Simulation summary

WH (#194), biaxially strained by -3% in the (0001) plane by HISS+SOC (remark: without LO-TO splitting) -> maximum zone-center phonon frequency (no LO-TO splitting) 1129 cm⁻¹
Mg4LaGe3 (#123) by DFT (PBEsol) -> enthalpy of formation -0.4 eV/atom
Ga3Sc4N7 (#160) by HSE06 hybrid DFT -> V/N 10 Å3/atom
TiMoSSe3 (P3m1), +0.8% biaxial strain in the (0001) plane by r2SCAN+D3(BJ) -> near-Fermi-level density of states (DOS, window half-width ≈ 0.2 eV) 0.333 states/eV per atom, ΔE vs. the undeformed cell 1.718 meV atom⁻¹, average in-plane stress (tensile positive) 1.628 GPa